Calculated properties

r2SCAN ΔSCF on r2SCAN+rVV10 geometries gives a surface N atom (bonded to 3 H and Si; donating an H bond to N; 0.9 Å below the adsorbate-free surface's top heavy atom) beside reacted MeSO3H (split into CH3O3S (on Si) and H (on N)) on NH2/NH-terminated a-Si3N4 (4.3 NH2 nm⁻², 4.3 NH nm⁻²) (coverage 0.86 per nm²) (remark: its lab check passed, but had no case like this; one small patch, and a learned potential made the glass; the surface is metastable, as it has a lower form; other products may be lower) a N 1s binding energy (referenced to the vacuum level of the adsorbate-free surface, calibrated to one measured line) of 405.55 eV, a binding energy offset of the nitrogen 1s photoemission peak from the substrate's own peak of 4.53 eV, an initial-state component of the N 1s binding energy shift with respect to the substrate line of 3.34 eV and a final-state relaxation term in BE(N 1s) − BE(substrate N 1s) of 1.19 eV.

HSE06 ΔSCF on r2SCAN+rVV10 geometries predicts that an N atom (in C16H36MgN4; bonded to H and 2 C; donating an H bond to O; one of 2 alike) of reacted bis(N,N'-diisopropylacetamidinato)magnesium (turned into C16H36MgN4 (with H2 from the slab, on O)) on α-cristobalite SiO2(101) slab with single (Q3) silanols at a coverage of 4.9 nm⁻² (coverage 0.61 per nm²) (remark: its lab check passed, but had no case like this; other products may be lower) has a N 1s binding energy (referenced to the vacuum level of the adsorbate-free surface, calibrated to one measured line) of 404.98 eV.